Calculated properties

Compound	Case	Functional	Remark	Kinetic energy of the Si ejected from the back [eV]	Exit angle of the Si ejected from the back (from the normal) [degrees]
F/Si(100)-(2×1) (two F per dimer, one on each atom)	one impact of a neutral 25 eV F atom, θ<sub>i</sub> = 0°, b = 1.31 Å from Si at −2.5 Å and 0.63 Å from Si at −3.9 Å relative to the top, T<sub>slab</sub> = 0 K	r2SCAN molecular dynamics	not checked against measurements; the slab is thin for this impact; one trajectory, not a mean	5.42	11